Computed values

crystal	space group	system	functional	Bader charge of the Li atom (defect charge -1) [e]
Zn3MgSe4	P-43m, #215	Li replacing Zn (LiZn), chemically ordered alloy	r2SCAN meta-GGA	0.88